Calculated properties

Q: What does DFT (LDA) give for Mo4Te7Se [Cm] (-2.4% biaxial strain in the (100) plane)?
A: The calculated direct band gap is 0.849 eV.

Task: estimate the MACE-MPA-0 (machine-learned potential) result for In8N3As4Sb [P3m1].
Answer: bulk modulus K 61 GPa

Q: What does DFT-r2SCAN give for Ga2Mn3Si [No. 65]?
A: The bulk modulus K is 128 GPa.

Q: What does PET-OMat-S (machine-learned potential) give for Nb2Ru7 [No. 12]?
A: The bulk modulus K is 258 GPa.

Task: estimate the DFT-r2SCAN result for Ir2LaZn2 [No. 139].
Answer: bulk modulus K 124 GPa

Task: estimate the MS2 result for Ca3WO6 [P21/c] (-1.2% uniaxial strain along [100]).
Answer: average electron effective mass 1.15 m0

Task: estimate the DFT-HSE06 result for Mg4CdZnS6 [P2/m] (at 4 GPa).
Answer: calculated direct band gap 2.839 eV and directionally averaged hole effective mass (harmonic mean) 0.731 m0

Q: What does M06 give for Be3Zn3Se4Te2 [P3m1]?
A: The calculated direct band gap is 2.712 eV.

Task: estimate the DFT-HSE06 result for IrS2 [No. 136].
Answer: calculated band gap 0.00 eV
As measured, IrS2 (Pnma) has an optical gap of 0.9 eV (298 K).

Q: What does DFT-PBEsol give for HLi2PS4 [No. 1] (under uniaxial strain of -3% in the [100] direction)?
A: The calculated band gap is 2.63 eV.

Task: estimate the DFT-PBEsol result for Ge5Sn2Te7 [No. 166] (under uniaxial strain of +1% in the [0001] direction).
Answer: cell volume per atom 27.3 Å³/atom

Task: estimate the Stillinger-Weber (force field) result for Cd6S5Te [No. 146].
Answer: cell volume per atom 26.2 Å³/atom

Task: estimate the DFT-PBEsol result for PbS3Sn2 [No. 164] (under uniaxial strain of -1.5% in the [1-100] direction).
Answer: elastic strain energy 1.139 meV per atom and σ (uniaxial, tension positive) -0.922 GPa

Q: What does DFT-r2SCAN give for MoN2Ta [No. 164]?
A: The lattice constant a is 2.886 Å, the lattice parameter c is 17.32 Å, the D_calc is 12.16 g cm⁻³ and the average nearest-neighbour interatomic distance is 2.195 Å.

Q: What does DFT-PBEsol give for AgINi2O6 [No. 146] ((0001) biaxial strain, ε = +1%) (remark: not the ground state)?
A: The cell volume per atom is 11.4 Å³/atom.

Q: What does DFT-r2SCAN give for Cr3Sb2V3 [No. 155] (at 10 GPa)?
A: The lattice constant a is 6.714 Å, the lattice parameter c is 8.238 Å, the D_calc is 8.556 g cm⁻³, the average nearest-neighbour interatomic distance is 2.440 Å, the shortest Sb nearest-neighbour distance is 2.636 Å and the longest Sb–neighbour distance in the first coordination sphere is 2.678 Å.

Task: estimate the MACE-MPA-0 (machine-learned potential) result for Hf2O8SiTi [No. 35].
Answer: formation energy per atom -3.26 eV/atom

Q: What does HSE06+D3 give for C10H10Cl2HgN6O2 [P-1] (at 1.5 GPa)?
A: The longest N–neighbour distance in the first coordination sphere is 1.329 Å and the volume change is -9.452 %.

Q: What does PBEsol+D3(BJ) give for BiCa5O2P [No. 8]?
A: The calculated direct band gap is 1.391 eV.

Q: What does DFT-r2SCAN give for S2Se2SnZr [No. 8] ((010) biaxial strain, ε = -1.5%)?
A: The calculated band gap is 0.29 eV.

Task: estimate the SevenNet-0 (machine-learned potential) result for Co3Ni2Ru [No. 38].
Answer: Voigt–Reuss–Hill shear modulus 58.66 GPa, E_VRH 158.9 GPa, Poisson's ratio (Voigt–Reuss–Hill average) 0.355, aggregate compressional wave velocity VP 5.209 km s⁻¹, transverse wave speed cT in a polycrystalline solid 2.471 km s⁻¹ and Debye temperature derived from elastic moduli 367.9 K

Q: What does DFT-PBEsol give for Mo2O6W [No. 21]?
A: The D_calc is 4.088 g cm⁻³, the average nearest-neighbour interatomic distance is 1.844 Å, the lattice constant a is 5.637 Å, the cell parameter along the b axis is 9.476 Å, the lattice parameter c is 7.175 Å and the average distance from the Mo site to its 4 nearest neighbors is 1.881 Å.

Task: estimate the r2SCAN+D3(BJ) result for In3Se2S [P3m1].
Answer: C13 12.29 GPa, C33 31.83 GPa, C44 9.77 GPa and Poisson's ratio (Voigt–Reuss–Hill average) 0.263

Q: What does DFT-r2SCAN give for HfSeSi [No. 129] (+2% biaxial strain in (100), no Poisson relaxation) (remark: without LO-TO splitting)?
A: The highest optical phonon frequency at Γ is 328 1/cm.